We ran r2SCAN with a full core hole on an O atom (neighbours Ga at 1.88 Å (which has 5 O), Zn at 1.97 Å (4 O), Zn at 2.12 Å (4 O), Zn at 2.13 Å (4 O)) in amorphous InGaZnO4 quenched at 3 K/ps (defect-free, melt-quenched sample 1, broadened by 1 eV, energy scale aligned to the experimental peak of ZnO) (remark: not checked against measurements; a learned potential made the glass) and found that its oxygen K-edge photoabsorption cross section at peak 1 of 3 is 1.46 Mb, its X-ray absorption cross-section σ at the 2nd of 3 O K-edge peaks is 0.82 Mb and its O K-edge XAS peak height (absolute cross section, 3rd of 3 peaks) is 0.41 Mb.